Simulation summary

Hf2NbVN4 in Cm by GGA-PBEsol => ΔE_f -1.53 eV atom⁻¹
Ba5Sr4Mg in P4/mmm, (101) surface plane, 12.9 Å slab by BEEF-vdW => N(E) within ~0.2 eV of E_F 1.675 states/eV per atom